Simulation summary

Calculations on chalcopyrite BeSnAs2 (I-42d) with r²SCAN+rVV10 yield a shear modulus G of 47 GPa and an elastic modulus of 115 GPa.